First-principles data

According to r²SCAN, Na3Tl2CaO6 in C2/m has a calculated band gap in the presence of spin-orbit coupling of 0.00 eV. According to r²SCAN, LiRhTeO6 in P-31c has a calculated band gap in the presence of spin-orbit coupling of 0.00 eV. At the r²SCAN level, MnPt4Zn5 in Pmma shows a calculated band gap in the presence of spin-orbit coupling of 0.00 eV. At the r²SCAN level, ScHfAu6 in Pmm2 shows a calculated band gap in the presence of spin-orbit coupling of 0.00 eV.